Formula & Symmetry & Theory & Result \\
\hline
La$_4$N$_2$Te$_3$ & No. 62 & r²SCAN+rVV10 & hole effective mass along [100] 0.22 m₀; hole effective mass along the c axis 2.7 m₀; hole eff. mass (b direction) 4.2 m₀ \\
La$_3$ScSe$_6$ & No. 36 & r²SCAN+rVV10 & hole effective mass along the c axis 1.1 m₀; hole effective mass along [100] 3.5 m₀; hole eff. mass (b direction) 11 m₀ \\
C$_{10}$H$_6$N$_4$O$_4$S$_2$ & No. 14 & r²SCAN+rVV10 & hole eff. mass (b direction) 1.1 m₀; hole effective mass along [100] 1.5 m₀ \\
Sr$_4$BiO(PO$_4$)$_3$ & No. 11 & DFT-r2SCAN & hole eff. mass (b direction) 0.98 m₀; hole effective mass at 14° from the c* axis 3.0 m₀; effective hole mass along a direction 14° from the a axis 7.9 m₀ \\